Simulation summary

At the rev-vdW-DF2 level, ordered BSe0.5S0.5 (R3m) shows a density of 3.68 g/cm³.

At the r2SCAN+rVV10 level, HfSbTh (I4/mmm) shows a density of 11.15 g/cm³, an energy above competing phases of 35 meV/atom, a cohesive energy of 5.97 eV/atom and a states at Fermi level of 0.67 per eV per atom.

At the r²SCAN level, AcGePt2 (Cmcm) shows a density of 13.10 g/cm³, an energy above competing phases of -12 meV/atom, a cohesive energy of 5.76 eV/atom and a states at Fermi level of 0.50 per eV per atom.

At the r2SCAN+rVV10 level, AgF6Li (P-31c) shows a density of 3.87 g/cm³, an energy above competing phases of 28 meV/atom and a cohesive energy of 2.71 eV/atom.